Calculated properties

We ran GGA-PBE on B2 TiZn (-0.8% biaxial strain in the (001) plane) and found that its strain energy per atom is 0.917 meV/atom and its average in-plane stress (σxx + σyy)/2 (tensile > 0) is -0.857 GPa. We ran r²SCAN on anti-K2NiF4-type Sr4P2O and found that its enthalpy of formation is -1.78 eV/atom. We ran DFT-LDA on ordered PbZr0.5Ti0.5O3 (I4/m, tetragonal) (+3% biaxial strain in the (001) plane, other dimensions held) (remark: doubtful: the result may have an error that comes from the set-up or the analysis) and found that its effective mass of electrons is 0.79 mₑ. When CrGa4 (Im-3m) is calculated with GGA-PBE, the DOS within ~0.4 eV of EF is 0.137 states/eV per atom. When tetragonal BaTiO3 (+1% uniaxial strain along [001]) is calculated with GGA-PBEsol, the calculated Eg (direct) is 2.368 eV. In the lab, unstrained BaTiO3 (tetragonal, P4mm) shows a smallest direct gap of 3.05 eV (single crystal, 298 K, from k^2 extrapolation, optical absorption edge). When TaWSSe3 (P3m1, trigonal) (-1% uniaxial strain along [11-20]) is calculated with PBE+D3(BJ), the average strain perpendicular to the loading direction is 0.177 %. When In2NSb (R3m, rhombohedral) is calculated with DFT-LDA, the enthalpy of formation is 0.19 eV/atom. We ran r²SCAN on Cd4HgTe5 (Imm2) (+1% uniaxial strain along [100]) and found that its harmonic mean of the directional hole effective masses is 0.164 mₑ, its strain energy per atom is 0.372 meV/atom and its uniaxial stress (tension positive) is 0.390 GPa.